According to HSEsol, TaFe2Rh [I4/mmm] (remark: doubtful: it relaxed to a cell whose proportions differ from the given one's by over 8%) has an electronic DOS in a window of about ±0.2 eV centered on the Fermi energy of 0.351 states/eV per atom, a DOS spin polarization near EF of -45.60 % and a maximum site-projected spin moment of 3.031 μB.
At the DFT-HSE06 level, CuAl [P6/mmm, No. 191] shows an electronic DOS in a window of about ±0.2 eV centered on the Fermi energy of 0.260 states/eV per atom.
At the DFT-PBEsol level, TiFeCoIn [F-43m] shows an electronic DOS in a window of about ±0.2 eV centered on the Fermi energy of 0.313 states/eV per atom, an average Fermi velocity of 2.184 10⁵ m/s, a G_VRH of 94.55 GPa, a polycrystalline Young's modulus (Hill) of 243.2 GPa, an elastic stiffness constant C11 of 304.8 GPa and an elastic stiffness constant C12 of 132.2 GPa.
At the r2SCAN+SOC level, Sn2PbSi [P-6m2, No. 187] shows an electronic DOS in a window of about ±0.2 eV centered on the Fermi energy of 0.157 states/eV per atom.
According to DFT-r2SCAN, TiTaGe [I4/mmm, No. 139] has an electronic DOS in a window of about ±0.2 eV centered on the Fermi energy of 0.498 states/eV per atom.
At the GFN1-xTB (tight binding) level, TiMoS3Se [P3m1, No. 156] (remark: doubtful: it relaxed to a cell whose proportions differ from the given one's by over 8%) shows an electronic DOS in a window of about ±0.2 eV centered on the Fermi energy of 0.686 states/eV per atom, a G_VRH of 15.74 GPa, a polycrystalline Young's modulus (Hill) of 42.97 GPa, an elastic stiffness constant C11 of 133.4 GPa, an elastic stiffness constant C12 of 44.84 GPa and an elastic stiffness constant C13 of 14.86 GPa.
According to r2SCAN-L, Hf3B4 [Immm, No. 71] has an electronic DOS in a window of about ±0.2 eV centered on the Fermi energy of 0.302 states/eV per atom.
At the DFT-HSE06 level, HfTaNbIr [F-43m, No. 216] shows an electronic DOS in a window of about ±0.2 eV centered on the Fermi energy of 0.792 states/eV per atom and an average Fermi velocity of 3.584 10⁵ m/s.
At the TPSS level, In3BP3Sb [P3m1, No. 156] (in the Ga3BP3Sb lattice) shows an electronic DOS in a window of about ±0.2 eV centered on the Fermi energy of 0.210 states/eV per atom.
At the HISS level, V5Mo [C2/m, No. 12] (remark: doubtful: it relaxed to a cell whose proportions differ from the given one's by over 8%) shows an electronic DOS in a window of about ±0.2 eV centered on the Fermi energy of 0.711 states/eV per atom.
At the DFT (LDA) level, BaCuAlSi2 [I-4m2] (-0.8% uniaxial strain along [001]) shows an electronic DOS in a window of about ±0.2 eV centered on the Fermi energy of 0.219 states/eV per atom, an energy difference ΔE with respect to the unstrained lattice of 0.267 meV per atom and a σ_uniaxial (tensile > 0) of -0.823 GPa.
According to HISS, HfTiIr4Zn2 [P4/mmm] has an electronic DOS in a window of about ±0.2 eV centered on the Fermi energy of 0.045 states/eV per atom.
According to PBEsol+SOC, AuIn2 [Fm-3m, No. 225] (+1.5% uniaxial deformation along [110]) has an electronic DOS in a window of about ±0.2 eV centered on the Fermi energy of 0.352 states/eV per atom and an average Fermi velocity of 11.05 10⁵ m/s.
At the BEEF-vdW level, Pt5Au [P4/mmm] (+2.4% biaxial strain in the (001) plane, other dimensions held) shows an electronic DOS in a window of about ±0.2 eV centered on the Fermi energy of 1.633 states/eV per atom, an energy difference ΔE with respect to the unstrained lattice of 22.30 meV per atom and a direction-averaged in-plane stress σip (positive for tension) of 8.438 GPa.
According to DFT-HSE06, ScZn2GaAl [Imm2] has an electronic DOS in a window of about ±0.2 eV centered on the Fermi energy of 0.196 states/eV per atom.
According to DFT (LDA), NbRuC [P3m1, No. 156] has an electronic DOS in a window of about ±0.2 eV centered on the Fermi energy of 0.721 states/eV per atom and an average Fermi velocity of 3.981 10⁵ m/s.